Simulation summary

Calculations on a sheet of ordered Sn0.5Ge0.5Se2 in P21/m (1L) with r2SCAN+D3(BJ) yield a conduction band minimum below the vacuum level of 5.57 eV. With HSE06, we obtain for BaLi2Sb2Sr(11-20) surface in P-3m1 (slab thickness = 9.7 Å) an ionization energy of 3.64 eV. Calculations on GeSSeSn(1 0 0) surface in Pmmn (slab thickness = 8.0 Å) with HISS yield a conduction band minimum below the vacuum level of 3.72 eV. With HSE06, we obtain for Ge3NbTa4(0 1 0) surface in I4/mcm (slab thickness = 10.1 Å) an electronic density of states near the Fermi level (within about 0.2 eV) of 0.555 states/eV per atom.